V2Cd2C(0001) surface [#164]; the study of adsorption in HSE06+D4 (starting from r2SCAN's structures); ΔE_ads of O (HSE06-D4) 1.49 eV
ZnGa2SnN4 [Pmn21], (110) surface; the study of adsorption in HSE06+D4 (starting from r2SCAN+rVV10's structures); ΔE_ads of O (HSE06-D4) 2.43 eV; ΔE_ads of S (HSE06-D4) -0.09 eV; oxygen adsorption energy minus sulfur adsorption energy using HSE06 with the D4 dispersion correction 2.52 eV
V16Cd8C11(0001) surface [#166]; the study of adsorption in HSE06+D4 (starting from r2SCAN's structures); ΔE_ads of O (HSE06-D4) 1.73 eV
Cd2In2Te5(001) surface [#5]; the study of adsorption in HSE06+D4 (starting from r2SCAN+rVV10's structures); ΔE_ads of O (HSE06-D4) 2.12 eV; ΔE_ads of S (HSE06-D4) 0.37 eV; oxygen adsorption energy minus sulfur adsorption energy using HSE06 with the D4 dispersion correction 1.75 eV